DFT results

* HgSrK₂SbAs (No. 26): r2SCAN bulk modulus B0 24 GPa
* fcc Cd: r²SCAN+rVV10 crystallographic density Dx 8.83 g/cm³, E_coh per atom 1.31 eV atom⁻¹, density of states at the Fermi level 0.337 per eV per atom [experimental value: Cd (P63/mmc): cohesive energy 111.8 kJ/mol (sublimation enthalpy to atoms at 298 K); Cd (hcp, P63/mmc): density 8650 kg/m³ (293 K)]
* YTc2Si (Cmcm), spin-orbit: if heavy: r2SCAN logarithmic moment ω_log of the Eliashberg spectral function at the r2SCAN level, after any spin-orbit correction 20.2 meV, r2SCAN London penetration depth λL in the clean limit, including any SOC correction 76 nm, intrinsic coherence length ξ0 (r²SCAN, SOC-corrected where applicable) 1005 nm, r2SCAN λ⟨ω²⟩ with spin-orbit correction where applied 223 meV², μ₀H_c(0 K) 3 mT
* Bi₂SnCo₃Zr₃Li(0001) slab (No. 156), NM calculation: r²SCAN+rVV10 (remark: may be polar) surface energy σ 1.78 J/m^2
* AlMgY (No. 194): PBEsol V/N 22.8 A^3/atom
* Be₂Cu₆Si₃ (No. 72): r2SCAN magnetic moment 0.00 Bohr magnetons per atom
* CdBaSiS₄ (No. 40): PBEsol magnetic moment 0.00 Bohr magnetons per atom
* Sn₄AlGaRb₂ (No. 9), temperature: 300: r2SCAN c-axis lattice thermal conductivity at 300 K from the Boltzmann transport equation with r2SCAN 0.41 W/(m·K)
* La₂Ba₃Ge₂Se₄ (No. 160): r²SCAN+rVV10 magnetic moment 0.00 Bohr magnetons per atom
* ScBiCl₆ (No. 146): r2SCAN ΔHf -1.80 eV atom⁻¹
* AlBe₇Cu (No. 109): r2SCAN ΔHf -0.03 eV atom⁻¹
* Dy₂Pb₂O₇ (No. 227): HSE06 (remark: 4f levels left out) calculated band gap Eg 2.29 eV
* BeLi₂BCN (No. 187): r2SCAN elastic shear modulus 119 GPa, Young's modulus E 278 GPa
* GaCrB₂O₆ (No. 148), temperature: 300: Boltzmann equation in the hybrid HSE06 (remark: without scattering by spins) directionally averaged HSE06 κL at 300 K 22.4 W/(m·K), HSE06-BTE phonon thermal conductivity at 300 K, minimised over all directions 20.83 W/(m·K), ratio of largest to smallest principal lattice thermal conductivity at 300 K from the phonon Boltzmann equation at the HSE06 level 1.11
* Ir₃Sm₅(110) slab (No. 130): r2SCAN surface energy σ 1.17 J/m^2
* Mg2ZnS3 (Cc): r2SCAN crystallographic density Dx 2.70 g/cm³, decomposition energy ΔEd (compound minus competing phases) 29 meV per atom, E_coh per atom 3.70 eV atom⁻¹